At the HSE06+D3(BJ) level, NbOClBr2 in C2 (remark: without LO-TO splitting) shows a top optical phonon of 696 cm⁻¹.